| Formula | Space group | Case | Functional | Remark | DFT-RPBE energy of side-by-side H2 dissociation products [eV] |
|---|---|---|---|---|---|
| YNiB4 | I4/mmm | (111) surface | RPBE | on (111), next to B, Ni and Y | -0.93 |
| TaPdPt2 | Pmmn | (001) surface | RPBE | on (001), next to Pt and Ta | -0.16 |
| AlW | P4/nmm | (001) face | RPBE | on (001), next to W | 0.47 |
| AlB2-type ZrB2 | P6/mmm | (0001) surface | RPBE | on the Zr side of (0001), next to Zr | -1.98 |
| Cu2CdGeTeSe3 | Cm | (010) surface | RPBE | on (010), next to Cd, Cu and Se | 0.42 |
| Al6CoCu3 | P3m1 | (11-20) face | RPBE | on (11−20), next to Co and Cu | -0.62 |
| Mg2Ag3 | I4/mmm | (110) surface | RPBE | on (110), next to Ag | 0.55 |
| ordered Na0.5Li0.5AuGe | Imm2 | (011) face | RPBE | on the LiGe side of (011), next to Ge | 0.07 |
| HoCr4Al8 | I4/mmm | (100) surface | RPBE | on the Al side of (100), next to Al and Cr | -1.00 |
| BGe3V5 | P6_3/mcm | (10-10) face | RPBE | on (10−10), next to V | -1.12 |
| AsCaRh6Si3 | P-6m2 | (10-11) face | RPBE | on the CaRh side of (10−11), next to Rh | -1.18 |
| CsCl-type InLa | Pm-3m | (110) face | RPBE | on (110), next to In and La | -0.62 |